Simulation summary

AuZn in contact with a-ZrO2 by r²SCAN with HSE06 band edges (remark: a learned potential made the glass; doubtful) -> hole barrier 3.873 eV
OsRu in contact with a-SiO2 by r²SCAN with HSE06 band edges (remark: a learned potential made the glass; doubtful) -> hole barrier 4.789 eV